[SCAN] rhombohedral SrNiCuZn (R3m): average volume per atom = 19.6 Å3/atom
[r2SCAN-L] Cu2Al (Fm-3m): average volume per atom = 15.1 Å3/atom
[DFT (PBEsol)] hexagonal Cu6ZnGa (P-6m2): average volume per atom = 11.9 Å3/atom
[r2SCAN meta-GGA] trigonal RbCdInBr6 (P312): average volume per atom = 36.9 Å3/atom